formula, case, theory, remark, result
otherwise clean Si(001)-2×1, "reaction Si2H5* → SiH2* + SiH3* (decomposition of an adsorbed fragment; the group's SiH3 moves to a surface Si atom that is three or more bonds from its site, and its Si atom bonds to a surface Si atom that is bonded to its site) at neighbouring atoms of two dimers in one row (Si-Si2H5 and Si-H), 2.36 nm² cell", transition-state theory on rev-vdW-DF2//r2SCAN+rVV10, r2SCAN+rVV10 missed its lab check on barriers; a bare dimer is flat rather than buckled in some state; a spin crossing wasn't calculated; an unconfirmed saddle, log10 of the rate constant in s⁻¹ at 400 °C 6.1; log10 of the rate constant in s⁻¹ at 600 °C 7.6; log10 of the rate constant in s⁻¹ at 800 °C 8.6; log10 of the rate constant in s⁻¹ at 1000 °C 9.3
"otherwise clean Ge(001)-2×1, with its top layer of Si", "reaction Cl* + H* → HCl(g) (recombinative desorption) at neighbouring atoms of two dimers in one row (Si-Cl and Si-H), 2.56 nm² cell", transition-state theory on RPBE//r2SCAN+rVV10, "r2SCAN+rVV10 missed its lab check on barriers; a state with two lone dangling bonds may have a lower, spin-polarized form; the products lie above the transition state; the saddle may be that of another motion", log10 of the rate constant in s⁻¹ at 300 °C -3.2; log10 of the rate constant in s⁻¹ at 400 °C -0.7; log10 of the rate constant in s⁻¹ at 500 °C 1.2
α-cristobalite SiO2(101) with 4.9 single silanols per nm², "reaction O-H* + Ni(acac)2 → O-Ni(acac)* + Hacac (first ligand exchange), 1.63 nm² cell", transition-state theory on ωB97M-V//r2SCAN+rVV10, r2SCAN+rVV10 missed its lab check on barriers; a spin crossing wasn't calculated; its electronic state is in doubt; the products lie above the transition state, log10 of the rate constant in s⁻¹ from the adsorbed state at 100 °C 0.5; log10 of the rate constant in s⁻¹ from the adsorbed state at 200 °C 3.2; log10 of the rate constant in s⁻¹ from the adsorbed state at 300 °C 4.9; log10 of the rate constant in s⁻¹ from the adsorbed state at 400 °C 6.1